| compound | symmetry | system | method | density of states within about 0.4 eV of the Fermi energy [states/eV per atom] |
|---|---|---|---|---|
| TiMo7 | Cmmm | Nb substituting for Mo (site 1 of 4), 14.3% Nb | LDA | 0.645 |
| SnGe7Si2 | Cm | neutral V_Sn center, cell size N_atoms = 40 | GFN1-xTB (tight binding) | 0.250 |
| PbCdTe2 | R-3m | Al_Cd center, 25% Al doping | GGA-PBE | 0.201 |
| Hf2S2SeTe | P3m1 | I_Te center, 1/4 substitution | r2SCAN+D3(BJ) | 0.292 |
| NbMoSe2Te2 | P3m1 | - | rev-vdW-DF2 | 0.463 |
| HfZrTiN3 | P3m1 | W_Ti center, 1/4 substitution | GGA-PBEsol | 0.338 |
| CaN2 | I4/mmm | neutral V_N center, cell size N_atoms = 24 | PBE+D4 | 0.470 |
| HfZr2TiSi4 | Pm | neutral Si_i center, cell size N_atoms = 32 | rVV10 | 0.367 |